| Crystal | Symmetry | Case | Functional | Remark | Ionization energy [eV] |
|---|---|---|---|---|---|
| Zn(N3)2 (zinc azide) | C2 | (20-1) slab, top layer half a layer of N, then N, from the bulk band edges | r2SCAN meta-GGA | - | 6.91 |
| (001) Ga2FeSe4 surface | I-4 | top layer half a layer of Ga, then 2 Se, from the bulk band edges | HSE06 hybrid DFT | - | 6.30 |
| Ba2B2O5 (barium pyroborate) | P21/c | (001) slab, top layer O, then Ba, from the bulk band edges | r2SCAN meta-GGA | - | 4.71 |
| (001) WMnSr2O6 surface | P21/c | top layer O, then 2 Sr, from the bulk band edges | r2SCAN+U | - | 3.19 |
| GaNbO4 (gallium niobate) | C2/m | (010) slab, top layer GaNbO4, then GaNbO4, from the bulk band edges | r2SCAN meta-GGA | - | 7.46 |
| ScVO2(SeO3)2 | P21/c | (001) surface, ending in O2Se over O, from the bulk band edges | r2SCAN meta-GGA | - | 7.20 |
| CoCrO4 (cobalt chromate) | Cmcm | (110) slab, top layer O, then Cr and 2 O, from the bulk band edges | HSE06 hybrid DFT | - | 9.17 |
| (01-12) huntite-type terbium iron borate surface | - | top layer O, then TbBO (out of TbFeB2O2) and O, from the bulk band edges | r2SCAN+U | 4f levels left out | 7.00 |
| (01-12) CrAuS2 surface | R-3m | top layer S, then AuCr, from the bulk band edges | r2SCAN meta-GGA | - | 5.77 |
| (101) Ba3GeO5 surface | P4/ncc | top layer half a layer of O, then O, O, Ba2O, O, Ba2Ge2, O, Ba2O, O, O, 2 O and O, from the bulk band edges | HSE06 hybrid DFT | - | 5.10 |
| (110) C12H16CaK2N12O16 surface | C2/m | top layer 2 H, then 2 O, from the bulk band edges | HSE06 hybrid DFT | - | 7.49 |
| (101) In2GeSe surface | I-42d | top layer half a layer of In, then Se, from the bulk band edges | r2SCAN+rVV10 | - | 4.99 |
| Nd3CuSnS7 | P63 | (11-20) surface, ending in half a plane of Cu2Sn2S2 over 2 S, from the bulk band edges | r2SCAN meta-GGA | 4f levels left out | 5.70 |
| (010) Li2Rb2GeO4 surface | P-1 | top layer O, then Rb, from the bulk band edges | r2SCAN meta-GGA | - | 3.95 |
| (010) CoLi2GeS4 surface | Pc | top layer LiCoS2, then S, from the bulk band edges | r2SCAN meta-GGA | - | 5.86 |
| (130) NaMgSO4F surface | C2/c | top layer 2 O, then OF, from the bulk band edges | r2SCAN meta-GGA | - | 7.79 |
| (001) AlHg2AgTe4 surface | I-42m | top layer half a layer of Hg, then 2 Te, from the bulk band edges | r2SCAN+rVV10 | - | 5.06 |
| NaBeAs | P63/mmc | (10-10) surface, ending in half a plane of Na over BeAs, from the bulk band edges | HSE06 hybrid DFT | - | 2.99 |
| (101) CsAlN4H8 surface | P4/n | top layer H (out of 3 H), then 2 H (out of NH2), N, N (out of NH2), 2 H (out of 3 H) and H, from the bulk band edges | HSE06 hybrid DFT | - | 5.21 |
| (10-1) ordered SrTe0.75S0.25 surface | P2/c | top layer Sr, then Sr2Te3S, from the bulk band edges | r2SCAN+rVV10 | - | 4.59 |
| (110) NiSi64 surface | P-43m | top layer NiSi16, then 16 Si, from the bulk band edges | HSE06 hybrid DFT | - | 5.14 |
| (001) LaSiP3 surface | P21/c | top layer P, then Si, from the bulk band edges | r2SCAN meta-GGA | - | 5.03 |
| (100) AgTi4P6O24 surface | P-1 | top layer O (out of AgO2), then O, from the bulk band edges | HSE06 hybrid DFT | - | 9.33 |
| Ag2GaAlS4 | I-4 | (110) surface, ending in S over AgAl, from the bulk band edges | HSE06 hybrid DFT | - | 6.73 |